{"formula": "reaction Al(CH3CH(CH2)CH3)2* + Ni(tmeda)Cl2* → Al(CH3CH(CH2)CH3)2Cl* + Ni(tmeda)Cl* on Al-terminated Ni2Al3(10-11)", "case": "tmeda: tetramethylethylenediamine", "xc": "RPBE//rev-vdW-DF2", "remark": "only an estimate, as no saddle converged", "transition-state energy relative to the separately adsorbed reactants [eV]": 1.50}
{"formula": "the reaction Rh(CH2CHCHCH2)(Cp)* + O* → Rh(CH2CHCHCH2)* + cyclo[CH(O)CHCHCHCH]* on Rh(111) precovered with 10.2 O per nm²", "case": "1.57 nm² cell", "xc": "r²SCAN+rVV10//rev-vdW-DF2", "remark": "the same calculation in rev-vdW-DF2 missed its lab check on clean surfaces' barriers; an adsorbate's ring lies on the surface, and has nearly left its metal; the barrier may be too high, as the path starts above the reactants' lowest state; the barrier may be too low, as DFT didn't follow the whole path; DFT didn't follow the whole path; the slab's lower magnetic state isn't used", "transition-state energy relative to the separately adsorbed reactants [eV]": 1.86}
{"formula": "reaction of adsorbed hfac with adsorbed O to give CF3C(O)CC(CF3)O* and OH* on Ir(100)", "case": "hfac: hexafluoroacetylacetonate", "xc": "RPBE//rev-vdW-DF2", "remark": "the barrier may be too low, as DFT didn't follow the whole path", "transition-state energy relative to the separately adsorbed reactants [eV]": 1.03}
{"formula": "reaction Ru(acac)2(CO)2* + O* → Ru(acac)(CO)2* + CH3C(O)2CHC(CH3)O* on Ru(10-15) precovered with 5.9 O per nm²", "case": "1.69 nm² cell, acac: acetylacetonate", "xc": "RPBE//rev-vdW-DF2", "remark": "the layer rearranges into a higher form than its reference, and a lower one may exist; the barrier may be too high, as the path starts above the reactants' lowest state; the saddle has no imaginary mode on a rigid slab; the search may have missed a lower arrangement of the layer; DFT didn't follow the whole path", "transition-state energy relative to the separately adsorbed reactants [eV]": 2.72}
{"formula": "reaction RuH2* + H* → RuH* + H2* on the Al/Ru-terminated RuAl(110) surface", "xc": "rev-vdW-DF2", "remark": "this method missed its lab check; probably too high; only an estimate, as no saddle converged", "transition-state energy relative to the separately adsorbed reactants [eV]": 1.55}
{"formula": "reaction TiCpCl3* + H* → TiCl3* + CpH* on Si/Ti-terminated Ti5Si3(0001)", "xc": "RPBE//rev-vdW-DF2", "remark": "the program warned about an electronic state; a much lower path may exist; DFT didn't follow the whole path", "transition-state energy relative to the separately adsorbed reactants [eV]": 2.80}
{"formula": "elementary step Mo(CH3)Cl3* + H* → MoCl3* + CH4* on Mo(111)", "xc": "r²SCAN+rVV10//rev-vdW-DF2", "remark": "the same calculation in rev-vdW-DF2 missed its lab check; only an estimate, as no saddle converged; further bonds break past the saddle", "transition-state energy relative to the separately adsorbed reactants [eV]": 0.90}
{"formula": "the reaction CuCl* + H* → Cu* + HCl* on Al/Cu-terminated η2-CuAl(001) (axes b < c < a)", "xc": "RPBE//rev-vdW-DF2", "remark": "only an estimate, as no saddle converged; the top lies below the separated reactants or products", "transition-state energy relative to the separately adsorbed reactants [eV]": 1.75}